DFT (r2SCAN) gives Cu₈Si₃Ge [I4mm] a DOS within ~0.4 eV of E_F of 0.311 states/eV per atom and an alloy formation enthalpy from the P4/nmm parent compounds Cu₂Ge and Cu₂Si of 3.844 meV per atom. DFT-PBEsol predicts that neutral Y_Ru in RuYSi [P4/nmm] (24-atom cell) has a DOS within ~0.4 eV of E_F of 0.714 states/eV per atom. r2SCAN+rVV10 predicts that Pt_Rh (next to 10 Co and 2 Rh) in Co₇Rh₃ [Cm] (1 in 9) has a DOS within ~0.4 eV of E_F of 0.814 states/eV per atom, a spin polarization near the Fermi level of -57.74 %, a net magnetic moment of the simulation cell (spin only) of 45.72 μB and a highest spin moment of any atom of 2.056 μB. vdW-DF2 gives La_Ba (12-fold site) in BaGe₃ [I4/mmm] (1 in 8) a DOS within ~0.4 eV of E_F of 0.422 states/eV per atom.